First-principles data

At the DFT-r2SCAN level, the (010) surface of LuHf2Pt3Sn2Bi (space group Cmc21) shows a surface formation energy of 1.31 J/m².

According to r2SCAN+rVV10, the (114) surface of Tl2CdTe4 (space group I-4) has a surface formation energy of 0.36 J/m².

At the r2SCAN+rVV10 level, the (10-2) surface plane of uzonite (tetraarsenic pentasulfide) shows a surface formation energy of 0.18 J/m².

According to DFT-r2SCAN, the (111) surface of MgCuGa2 (space group P4/mmm) has a surface formation energy of 0.70 J/m².

At the DFT-PBEsol level, the (211) surface of Mo3Ir (space group Pm-3n) shows a surface formation energy of 3.14 J/m².

At the r2SCAN+rVV10 level, the (100) surface plane of chalcopyrite zinc germanium phosphide shows a surface formation energy of 1.13 J/m².

According to DFT-PBEsol, the (110) surface plane of NbNi6Si (space group Pm-3m) (no spin) has a surface formation energy of 2.64 J/m².

At the DFT-r2SCAN level, the (121) surface plane of Wadsley–Roth Nb9VO25 shows a surface formation energy of 1.02 J/m².

At the DFT-r2SCAN level, the (10-3) surface plane of Be3GePN5 (space group C2) shows a surface formation energy of 2.59 J/m².

At the DFT-r2SCAN level, the (114) surface plane of ordered HfGa0.5Al0.5 (space group I4_1md) shows a surface formation energy of 1.99 J/m².

According to DFT-PBEsol, the (100) surface plane of La2Tm3Ru2 (space group C2/c) has a surface formation energy of 1.07 J/m².

At the DFT-r2SCAN level, the (0001) surface of Ca5Sb3 (space group P63/mcm) shows a surface formation energy of 0.52 J/m².